Calculated properties

| compound | space group | system | method | remark | result |
|---|---|---|---|---|---|
| rhombohedral barium zirconium oxide | R-3c | (10-10) slab, 6.8 Å film | HSEsol | - | ionization energy 6.52 eV |
| tetragonal WPd6Zn | P4/mmm | neutral Pd on the W site, 32-atom cell | MS1 | - | average DOS within approximately ±0.4 eV of the Fermi level 0.651 states/eV per atom |
| hexagonal TiCrAlC | P-6m2 | neutral Al on the Cr site, 32-atom cell | rMS-RPBEl | - | average DOS within approximately ±0.4 eV of the Fermi level 0.439 states/eV per atom; spin polarization P close to the Fermi level 5.94 %; total spin moment per cell 7.718 μB; highest spin magnetic moment among all atomic sites 1.566 μB |
| hexagonal TiVMo2N4 | P-6m2 | (11-20) slab, 4.2 Å film | PBEsol | - | workfunction 3.84 eV |
| Ba2La2SiGe3 | Cm | - | MACE-MPA-0 (machine-learned potential) | - | aggregate shear-wave velocity VS 2.042 km s⁻¹; Debye temperature ΘD from the average sound velocity 217.0 K |
| beta-tellurium(I) iodide | C2/m | 2D slab, 1 layer | LDA | - | ionization energy 5.64 eV |
| TaNb2Al | P4/mmm | (110) surface, 4.8 Å film | PBEsol+DMFT | - | largest screened d-shell local moment in the paramagnetic phase 0.167 μB; instantaneous d-shell moment (maximum over sites) 1.765 μB; effective mass enhancement 1.078 |
| trigonal Na3Ba3SbBi2 | P31m | neutral Bi self-interstitial, 27-atom cell, from the pure elements | PBEsol | - | formation enthalpy 1.49 eV |
| cubic RuRh7 | Fm-3m | neutral O interstitial, 32-atom cell | HSE12 | - | average DOS within approximately ±0.4 eV of the Fermi level 0.759 states/eV per atom |
| Zr2Ta2MoC5 | Cm | P substituting for C (next to 6 Ta), 1 in 15 | r2SCAN | - | energy of substitution 1.25 eV |
| orthorhombic SbN2F5 | Immm | C-on-N substitution, 1 in 8 | r2SCAN+D3(BJ) | - | energy of substitution 4.54 eV |
| W2Mo | - | slab model of the (101) surface, about 12 Å thick ({310} on the underlying cubic axes) | optB86b-vdW | - | workfunction 4.32 eV |
| monoclinic LaCO | C2/m | (010) slab, 4.0 Å film | PBEsol | - | E_vac − E_CBM 1.45 eV |
| monoclinic Tl2Cu2ZrS4 | C2/m | neutral S on the Cu site, 27-atom cell, from the pure elements | HSE06 | doubtful: it includes the strain energy of another functional's geometry | formation enthalpy 2.20 eV |
| rhombohedral CaZnAsH | R-3m | (11-20) slab, 10.2 Å film | LDA | - | computed VBM–CBM gap 0.92 eV |
| SrNi4P2 | - | (001) film, about 9 Å thick (on the ordered crystal's own axes), with Ca for the outermost Sr | PBEsol | - | nearest-neighbor distance averaged over all atoms 2.327 angstrom; geometric thickness (center to center of the outermost atoms) 7.540 angstrom; distance from a substituent to the closest unsubstituted atom of the slab 2.803 angstrom |
| orthorhombic Cu3SbTe4 | Pmn21 | (110) slab, 11.1 Å film | HSE06 | doubtful: it includes the strain energy of another functional's geometry | γ_surf 0.32 J/m² |
| CrSbSe3 | Pnma | Hg substituting for Sb, 1 in 8 | rev-vdW-DF2 | doubtful: it includes the strain energy of another functional's geometry | energy of substitution 1.11 eV |
| orthorhombic RuNi3Al4 | Cmmm | Ir-on-Ru substitution, 1 in 4 | HSE06 | - | energy of substitution -0.35 eV |
| tetragonal RuNi4Ga5 | P4/mmm | (110) slab, 6.2 Å film | r2SCAN | - | average DOS within approximately ±0.2 eV of the Fermi level 0.547 states/eV per atom |
| hexagonal La6GaSb2 | P-62m | (10-10) slab, 14.7 Å film | r2SCAN | - | γ_surf 0.78 J/m² |
| tetragonal AgBiSTe | P4/nmm | (100) slab, 11.7 Å film | r2SCAN+SOC | - | average DOS within approximately ±0.2 eV of the Fermi level 0.078 states/eV per atom |
| EuZn2Ge2 | I4/mmm | - | PBEsol | - | average DOS within approximately ±0.4 eV of the Fermi level 0.851 states/eV per atom; spin polarization P close to the Fermi level 60.67 %; highest spin magnetic moment among all atomic sites 6.801 μB |
| rhombohedral MgY2HfO6 | R3 | neutral Mg on the Hf site, 40-atom cell, from the pure elements | r2SCAN | doubtful | formation enthalpy 8.12 eV |
| cubic BaSrSi | F-43m | - | PBEsol | - | mean atomic volume 38.5 A^3/atom |
| monoclinic Y2Pt2In3 | C2/m | (100) slab, 9.5 Å film | HSE06 | doubtful: it includes the strain energy of another functional's geometry | γ_surf 1.16 J/m² |
| cubic HfTi3Ni4Si4 | P-43m | - | PBEsol | - | incompressibility 169 GPa |
| tetragonal La2RhNi3Si4 | P-4m2 | neutral La self-interstitial, 30-atom cell | WC | - | average DOS within approximately ±0.4 eV of the Fermi level 0.496 states/eV per atom |
| V2Sn2S3Se5 | - | neutral S vacancy (site 2 of 3) in a sheet, 36-atom cell | r2SCAN | - | workfunction 5.59 eV |
| MgCd2S2Te | P3m1 | (11-20) surface, 4.2 Å film | r2SCAN | - | ionization energy 6.22 eV |
| monoclinic ordered HfS0.5Se1.5 | P21/m | 2D slab, 1 layer | HSE06+D3(BJ) | - | ionization energy 6.25 eV |
| rhombohedral Y3Zn2Al7 | R-3m | neutral Zn on the Al site (6-fold site), 48-atom cell | LDA | - | average DOS within approximately ±0.4 eV of the Fermi level 0.352 states/eV per atom |